Computed values

formula & space group & theory & remark & me* [m_0] \\
\hline
Ba3PbS2O10 & Cm & PBE & - & 1.42 \\
TiSiO₄ & I4̄m2 & PBEsol & doubtful & 1.06 \\
Sc3GaInN5 & Fmm2 & PBEsol & - & 0.26 \\
Cu₂InAlO₄ & Pnnm & PBE & - & 0.54 \\
Sb₂STe₂ & R3m & PBE+D3(BJ) & doubtful & 0.11 \\
La₃BiAl₄O₁₂ & Im3̄m & PBEsol & - & 1.11 \\
Ge₃ZnO₄ & Pmm2 & mBJ & - & 0.68 \\
GaAlO₃ & R32 & PBEsol & - & 0.33 \\